{"compound": "AlTaO4", "space_group": "C2/m", "method": "DD-PBE0", "theoretical E_g^dir [eV]": 7.054}